Simulation summary

Crystal & Symmetry & Case & Theory & Remark & Result \\
\hline
Au2Cu & Pnma & - & EAM (force field) & - & average volume per atom 14.9 Å³ per atom \\
Ge$_2$Si$_3$C$_3$ & Pm & Ga atom occupying a Ge lattice site ($\mathrm{Ga_{Ge}}$) (site 2 of 2), site fraction 1/8 & r²SCAN+SOC & doubtful: it includes the strain energy of another functional's geometry & substitution energy E$_{sub}$ -1.36 eV \\
Cs$_2$AgBiI$_4$Br$_2$ & I4/mmm & - & DFT (PBEsol) & - & harmonic mean of the directional hole effective masses 0.306 m_0 \\
IrRh$_8$ & I4/mmm & (001)-oriented surface, 7.6 Å thick layer & mTASK & - & calculated E$_{gap}$ 0.00 eV \\
V2SiN2S2 & P-6m2 & - & r2SCAN meta-GGA & - & heat of formation -0.99 eV/atom \\
Zr$_6$AlO & R$\bar{3}$ & (11$\bar{2}$0)-oriented surface, 4.2 Å thick layer & r2SCAN meta-GGA & - & average nearest-neighbor distance ⟨d$_{NN}$⟩ 2.306 Å; film thickness (nucleus to nucleus) 3.112 Å; minimum atomic pair distance r$_{min}$ 2.138 Å \\
Lu4Te2SeS & P2/m & - & SOGGA & - & heat of formation -1.47 eV/atom \\
CdHgTe$_2$ & - & thin film exposing the (001) face, ~12 Å thick, indexed on the ordered crystal's axes & optB86b-vdW & - & calculated minimum direct band gap 0.769 eV \\
SrSc2TiO6 & Pmn21 & Y substituting for Sr, 1 in 4 & HSE06 hybrid DFT & - & substitution energy E$_{sub}$ -1.11 eV \\
GaBiO4 & Cmmm & (100) surface, 9.9 Å film & HSE12 & - & calculated E$_{gap}$ 0.30 eV \\
Ti$_5$As$_2$S & Pbam & - & PET-MAD-S 1.6 (machine-learned potential) & without LO-TO splitting & maximum zone-center phonon frequency (no LO-TO splitting) 447 cm^-1 \\
SrRuSn$_3$ & I4mm & - & r²SCAN+SOC & - & average volume per atom 25.9 Å³ per atom \\
CuCo$_2$As$_2$O$_8$ & P$\bar{1}$ & - & DFT (PBEsol) & without LO-TO splitting & maximum zone-center phonon frequency (no LO-TO splitting) 783 cm^-1 \\
Hf$_3$TiS$_4$Se$_4$ & Pm & freestanding sheet, 2-layer stack & HSE06+D3 & - & EA 5.20 eV \\
Mo$_3$S$_3$SeTe$_2$ & Cm & freestanding sheet, 2-layer stack & HSE12s & - & calculated E$_{gap}$ 0.87 eV \\
HfTiMo$_2$N$_2$ & Pm & neutral Mo-on-Hf antisite ($\mathrm{Mo_{Hf}}$), pure-element reservoirs, 24-atom supercell & PET-MAD-S 1.6 (machine-learned potential) & - & E$_f$ 1.61 eV \\
Pb$_2$CdSe$_2$Te & Immm & neutral Te vacancy ($\mathrm{V_{Te}}$), pure-element reservoirs, 30-atom supercell & PET-MAD-S 1.6 (machine-learned potential) & - & E$_f$ 2.28 eV \\
LaRhCuZn & R3m & (11-20) surface, 4.3 Å film & r²SCAN+SOC & doubtful: it includes the strain energy of another functional's geometry & γ$_{surf}$ 1.25 J m⁻² \\
GaAlN2 & Pna21 & (100) surface, 8.2 Å film & WC & doubtful: it includes the strain energy of another functional's geometry & γ$_{surf}$ 2.15 J m⁻² \\
InAl$_5$As$_5$Sb & Cm & - & HISS & - & calculated largest energy gap near the Fermi level 2.020 eV; calculated occupied-unoccupied gap 2.020 eV \\
IrInO4 & P21/c & neutral In-on-Ir antisite, 24-atom cell & HSE06 hybrid DFT & - & density of electronic states g(E) within roughly 0.4 eV on either side of the Fermi level 0.227 states/eV per atom \\
RbCN$_5$O$_2$ & P1 & Sr atom occupying a Rb lattice site ($\mathrm{Sr_{Rb}}$), site fraction 1/4 & r²SCAN50 & doubtful: the cell isn't fully relaxed & calculated largest energy gap near the Fermi level 4.492 eV; calculated occupied-unoccupied gap 4.492 eV; total magnetic moment per cell 1 μ_B; largest local magnetic moment (spin contribution) 0.307 μ_B \\
cadmium diarsenide & I4$_1$22 & Nb atom occupying a Cd lattice site ($\mathrm{Nb_{Cd}}$), site fraction 1/8 & MS2 & - & total magnetic moment per cell 1.079 μ_B; largest local magnetic moment (spin contribution) 0.802 μ_B \\
In$_3$Ga$_2$Al$_2$As$_7$ & I$\bar{4}$m2 & neutral As vacancy ($\mathrm{V_{As}}$) (next to 2 Al and 2 In), pure-element reservoirs, 28-atom supercell & HSE06 hybrid DFT & doubtful: it includes the strain energy of another functional's geometry & E$_f$ 3.36 eV \\